Computed values

| crystal | symmetry | system | theory | remark | ΔHf [eV per atom] | experiment |
|---|---|---|---|---|---|---|
| trigonal InAl2As2Sb | P3m1, #156 | - | PET-OMAD-S (machine-learned potential) | - | -0.22 | - |
| trigonal Ca2AsF | P-3m1, #164 | - | PBEsol | - | -1.82 | - |
| CuAl2B6 | R-3m | - | MACE-MPA-0 (machine-learned potential) | - | 0.08 | - |
| rhombohedral manganese copper selenide Mn5CuSe6 | R-3, #148 | - | RPBE | not the ground state; doubtful: it includes the strain energy of another functional's geometry | -0.33 | - |
| orthorhombic titanium tin sulfide TiSnS4 | Imma, #74 | - | PBE | - | -0.76 | - |
| Ba2ScTaO6 | Amm2 | - | MACE-MPA-0 (machine-learned potential) | - | -3.28 | - |
| monoclinic titanium platinum palladium silicide TiPtPd2Si4 | Pm, #6 | - | r2SCAN | doubtful: it relaxed to a cell whose proportions differ from the given one's by over 8% | -0.50 | - |
| rhombohedral potassium sodium copper chloride K3NaCuCl6 | R-3m, #166 | - | LDA | doubtful: it includes the strain energy of another functional's geometry | -1.64 | - |
| cubic MgZnIn4N4F4 | F-43m, #216 | - | PBEsol | doubtful: it includes the strain energy of another functional's geometry | -0.84 | - |
| GaTe | - | sheet | PBE+D4 | - | -0.21 | - |
| orthorhombic zirconium tantalum niobium nitride ZrTaNb2N4 | Pmm2, #25 | - | SevenNet-l3i5 (machine-learned potential) | - | -1.25 | - |
| rhombohedral indium gallium aluminum oxide InGa2AlO6 | R3, #146 | - | PBEsol+D3(BJ) | doubtful: it includes the strain energy of another functional's geometry | -2.16 | - |
| tetragonal intermetallic PdMg2Zn | P4/mmm, #123 | - | revPBE | - | -0.41 | - |
| hexagonal europium rhodium lead germanide Eu3Rh9Pb3Ge2 | P-62m, #189 | - | PBE+U | - | -0.36 | - |
| CsCl-type LiAu | Pm-3m, #221 | - | PBE | - | -0.55 | - |
| tetragonal KBiGe2P4 | I-4, #82 | - | PBE | - | 0.05 | - |
| hexagonal Ga2SbCl | P-6m2, #187 | - | MACE-MPA-0 (machine-learned potential) | doubtful: it includes the strain energy of another functional's geometry | -0.26 | - |
| orthorhombic intermetallic Ru5Pt3Ag2 | Cmmm, #65 | - | PBE | - | 0.36 | - |
| orthorhombic GaAlB2As4 | Pmm2, #25 | - | rVV10 | - | 0.37 | - |
| orthorhombic Ga4NPAs2 | Ama2, #40 | - | r2SCAN | doubtful: it includes the strain energy of another functional's geometry | -0.40 | - |
| rhombohedral intermetallic FePd | R-3m, #166 | - | MACE-MPA-0 (machine-learned potential) | - | 0.01 | - |
| trigonal magnesium zinc selenide MgZnSe2 | P3m1, #156 | - | PBEsol | - | -0.92 | - |
| tetragonal intermetallic NaCa | P4/mmm, #123 | - | PBEsol | - | 0.08 | - |
| rhombohedral vanadium molybdenum oxide V3MoO6 | R3, #146 | - | SCAN | doubtful: it includes the strain energy of another functional's geometry | -2.40 | - |
| Co4HfZrNi4 | Cmmm | - | PBE | doubtful: it includes the strain energy of another functional's geometry | -0.10 | - |
| hexagonal zirconium copper phosphide ZrCuP | P-62m, #189 | - | SevenNet-l3i5 (machine-learned potential) | - | -0.85 | - |
| trigonal Ge2V2Te5 | P-3m1, #164 | P-3m1 ordering, 43% unlike pairs | PET-OMat-S (machine-learned potential) | doubtful: it includes the strain energy of another functional's geometry | -0.13 | - |
| rhombohedral magnesium tin oxide MgSnO3 | R-3, #148 | R-3 ordering, 38% unlike pairs | r2SCAN | doubtful: it includes the strain energy of another functional's geometry | -2.32 | - |
| GaAl2AsSb2 | P3m1 | - | PBE | - | -0.24 | - |
| CaF2-type NiSi2 | - | - | PBEsol | - | -0.45 | formation enthalpy = -86.5 kJ/mol (298 K) |
| monoclinic tungsten rhenium sulfide WReS4 | P21/m, #11 | - | LAK | doubtful: it includes the strain energy of another functional's geometry | -0.61 | - |
| orthorhombic NiGe | - | - | PET-OMat-S (machine-learned potential) | - | -0.29 | - |